Q: What does DFT (r2SCAN) give for orthorhombic TiCuAu2 in Pmmn?
A: The reflectance (450 nm) is 47 %, the reflectance (550 nm) is 46 %, the reflectance (633 nm) is 49 % and the reflectance (650 nm) is 51 %.

Q: What does r2SCAN shifted to the HSE06 gap give for monoclinic Rb2Zr6O13 in C2/m?
A: The refractive index at 589 nm (along b) is 1.88, the refractive index at 589 nm (along a) is 1.90 and the refractive index at 589 nm (perpendicular to the ab plane) is 1.96.